Computed values

rhombohedral NbGaCGe (space group R3m, #160)
functional: GGA-PBE
ρ: 5.901 g/cm³
average distance from each atom to its closest neighbor: 2.162 Å
length of lattice vector a: 3.361 Å
lattice parameter c: 21.34 Å
mean distance between the niobium site and the 3 closest atoms: 2.089 Å